According to r2SCAN+rVV10, the reaction TiCl4 → TiCl3* + Cl* (dissociative adsorption) on adsorbate-free TiN(100) (lateral cell area of 1.16 nm²) (remark: a structure isn't fully relaxed) has a TS bond length of the Ti–Cl bond that is cleaved of 3.87 Å and a lower bound on the imaginary mode frequency at the first-order saddle point of 73 cm-1.